First-principles data

Task: estimate the r2SCAN+rVV10 result for the Ag(111) surface carrying 1.2 adsorbed oxygen atoms per nm², with no termination before adsorption (0.86 nm² supercell).
Answer: average net charge from Bader analysis per added O atom in the fcc hollow position, coordinated by 3 Ag -0.94 e and d_avg(O–Ag) for fcc-hollow O adatoms each bound to 3 Ag 2.118 Å

Task: estimate the r2SCAN+rVV10 result for initially bare Si(111), with adatoms and rest atoms (2×2), after adsorbing 2.0 HBr per nm² (1.53 nm² cell) (remark: a rebuilt layer, which a real surface needn't reach).
Answer: average Bader charge on added Br atoms coordinated to 1 Si -0.69 e and mean Br-Si bond length for added Br bonded to 1 Si 2.238 Å